Calculated properties

When vanadium atoms randomly occupying aluminum lattice sites in ruthenium monoaluminide in Pm-3m (2.8 per 100 lattice sites, or 6% of the Al sites) is calculated with PBEsol, the calculated density is 8.14 g cm⁻³ and the (V − V_perfect)/V_perfect at equal number of lattice sites (uncertainty ≥ 0.5 pp) is 0.0 %.